formula  space group  system  method  surface energy [J/m2]
(110) V<sub>3</sub>W<sub>5</sub> surface  P4/mmm  slab thickness = 6.5 Å  MACE-MPA-0 (machine-learned potential)  3.1
PtAuAg2  P-6m2  (11-20) surface, 7.0 Å film  DFT (PBEsol)  1.4